Computed values

## In-Ga-Zn oxide (amorphous, 1:1:2 metal atomic ratio), H atom (neighbours Ga at 1.66 Å (which has 4 O), In at 1.87 Å (5 O); nearest O at 2.34 and 2.43 Å) at interstitial H (charge -1; as H on metal; nearest metals Ga at 1.7 Å, In at 1.9 Å, Zn at 2.8 Å, Zn at 2.9 Å and Zn at 3.2 Å)
LAK on r²SCAN geometries results
remark: such values missed their lab check, which had only other elements; a learned potential made the glass; usually not the lowest form at this charge
²H QCC (C_Q): 0.094 MHz
quadrupole asymmetry parameter η: 0.05

## (110) face of silicon whose topmost atoms each carry a single hydrogen atom, N atom (in N2, which has no bond to the surface; bonded to N; one of 2 alike) of reacted N2O (split into N2 (with no bond to the surface) and O (on Si)), adsorption density 0.80 nm⁻²
HSE06 ΔSCF on r²SCAN+rVV10 geometries results
remark: other products may be lower; less sure, as electrons probably drifted into a level that the hole pulls down; a charge-transfer final state, so the main line may lie higher
binding energy E_b of the nitrogen 1s level with respect to the vacuum level of the surface without adsorbates (calibrated to one measured line): 406.42 eV

## amorphous SiO₂ surface at a coverage of 4.1 OH per nm², C atom (in a molecule with no bond to the surface; bonded to 2 H, N and C; one of 4 alike) of intact adsorbed SiH2(NEt2)2, adsorption density 0.69 nm⁻²
HSE06 ΔSCF on r²SCAN+rVV10 geometries results
remark: not checked against measurements; one small patch, and a learned potential made the glass; the surface is metastable, as it has a lower form
C 1s binding energy shift relative to the C bonded to 2 H, N and C in SiH2(NEt2)2 vapor: -0.16 eV

## N vacancy with added OH near the interface of Al2O3 on GaN(0001), Al₂O₃/GaN interface 1, gallium-polar (0001) orientation of the GaN, 1.5 Å into the GaN
r2SCAN results
remark: one site in one model; the defect moves or rebonds away from this site; includes a wider rearrangement of the stack; a lower state of another sort isn't counted; the passivant doesn't stay bonded at the defect; not checked against measurements
binding energy relative to the gas-phase OH radical (positive when bound), Fermi energy at the VBM of GaN: 2.94 eV

## Al(C2H5)2(acac) adsorbed on Al/Ru-terminated RuAl(110), acac: acetylacetonate
rev-vdW-DF2 results
change in zero-point energy upon adsorption: -0.05 eV
net Bader charge of the adsorbate: -1.00 e
work function change upon adsorption at one adsorbate per 1.77 nm²: -0.52 eV
highest adsorbate normal-mode frequency (harmonic approximation): 3033 cm^-1

## formation of [WO₂(C₇H₄O₃)(OH)(H₂O)]⁻ from [WO₃(OH)]⁻ and C₇H₆O₃ in water, ligand, in any protonation state: salicylate
PBE0-D3(BJ)/SMD//B3LYP-D4 with no outer waters results
remark: not checked against measurements, and ωB97M-V/SMD's mean absolute error on binding constants is 9.3 log units
common logarithm of the reaction equilibrium constant at 25 °C: 0.4

## equilibrium [TaO(C₂H₄NO₂)(OH)₃]⁻(aq) + H₂O ⇌ [TaO(C₂H₄NO₂)(OH)₄]²⁻(aq) + H⁺(aq), ligand, in any protonation state: glycinate
PBE0-D3(BJ)/SMD//B3LYP-D4 with no outer waters and a literature proton hydration energy results
remark: the same calculation in ωB97M-V/SMD missed its lab check; the method's mean absolute error on like measurements is 4.1 log units
−log₁₀ K_a (T = 25 °C): 18.1

## SiHCl₃ on hydroxylated β-Ga₂O₃(010) carrying 5.8 on-top and 5.8 bridging OH groups per square nanometre, molecular adsorption, coverage 0.73 nm⁻²
rev-vdW-DF2//r²SCAN+rVV10 results
remark: not checked against measurements; at best metastable, as a reacted form is lower in r2SCAN+rVV10; a bond of the surface opens
energy of adsorption, negative when adsorption is favorable: -1.16 eV